{"formula": "am-Ru₄₆W₂₈N₂₆", "case": "without spin polarization, covalent radii sum plus 0.45 Å tolerance for neighbours", "xc": "DFT (r2SCAN)", "remark": "a learned potential made the glass", "mean number of Ru neighbors around N": 1.92, "mean number of W neighbors around N": 2.80, "mean number of N neighbors around Ru": 1.07, "mean Ru-Ru coordination number": 6.60, "mean number of W neighbors around Ru": 4.31, "mean number of N neighbors around W": 2.61}